Computed values

Compound, Case, Theory, Remark, Number of broken back bonds in the cell
rearranged OH-bearing amorphous SiO2 slab with 4.1 Cl atoms per nm² in place of OH, simulation cell with a 1.45 nm² cross-section parallel to the surface, r²SCAN+rVV10, "a rebuilt layer, which a real surface needn't reach; one patch of a glass that a learned potential made", 1
"β-Si3N4(0001) with 6.0 OH and 6.0 NH per nm², after replacing 2.0 OH per nm² by F", simulation cell with a 1.50 nm² cross-section parallel to the surface, r²SCAN+rVV10, the starting surface has a lower form, 0.0
"initially bare monoclinic HfO2(-111), after adsorbing 5.3 HF per nm²", 1.31 nm² cell, r²SCAN+rVV10, "a rebuilt layer, which a real surface needn't reach", 5
"fluorinated rutile-type TiO2(110) (restructured, F in on-top and bridging positions) after a surface uptake of 7.0 HF nm⁻²", simulation cell with a 1.15 nm² cross-section parallel to the surface, r²SCAN+rVV10, "a rebuilt layer, which a real surface needn't reach; sensitive to the slab's thickness", 19